Calculated properties

Cu2Pt3 (P4/m); HISS; calculated band-gap energy 0.00 eV
BaSrTe2 (R3m), (11-20)-oriented surface, 4.7 Å thin film; HSE06; calculated band-gap energy 2.54 eV
Cu2LaP2 (P-3m1); HISS; calculated band-gap energy 0.00 eV
RhSnZn (F-43m), (110)-oriented surface, 4.3 Å thin film; r2SCAN; calculated band-gap energy 0.00 eV
Cu5PtZn6 (Immm), (001)-oriented surface, 17.2 Å thin film; HSE06; calculated band-gap energy 0.00 eV
AgAlHg2Te4 (I-42m); HSE06; calculated band-gap energy 0.95 eV
Ga4Ir2Sr3 (C2/m), (010)-oriented surface, 4.5 Å thin film; HSE12s; calculated band-gap energy 0.00 eV
AsHfPd (P-62m), (10-10)-oriented surface, 5.7 Å thin film; r2SCAN; calculated band-gap energy 0.00 eV